Simulation summary

[r2SCAN] Na2WO4 [C2/c]: calculated smallest direct band-gap energy Eg,dir = 5.07 eV